At the r2SCAN level, Ti6Fe7Al17 (space group Fm-3m) shows a mean atomic volume of 14.1 Å³/atom.